DFT results

A Zn atom (neighbours O at 1.98, 1.98, 2.02 and 2.36 Å; nearest metal Zn at 2.81 Å; 1.38 Å from the defect) at an O vacancy (charge +1; the missing O was bonded to 1 Ga and 2 Zn; nearest metals Zn at 1.4 Å, Ga at 1.8 Å, Zn at 3.0 Å, Zn at 3.3 Å and Ga at 3.4 Å) in a-Ga-Zn-O (cation ratio Ga:Zn = 1:2) was studied in HSE06 on r²SCAN geometries (remark: not checked against measurements; a learned potential made the glass; the isotropic part lacks core polarization; this form is never the stable one in HSE06), where its isotropic part of the ⁶⁷Zn hyperfine interaction equals 71.2 MHz, its smallest-magnitude ⁶⁷Zn A-tensor principal component equals 62.6 MHz, its zinc-67 principal hyperfine parameter A of intermediate magnitude equals 69.1 MHz and its ⁶⁷Zn hyperfine tensor eigenvalue of greatest magnitude equals 81.7 MHz.
CH2CC adsorbed on Ni-terminated δ-Ni2Si(100) (axes b < a < c) was studied in r²SCAN+rVV10//rev-vdW-DF2 (remark: the same calculation in rev-vdW-DF2 missed its lab check), where its formation energy with CH₄(g) and H₂(g) as reference states equals 4.61 eV.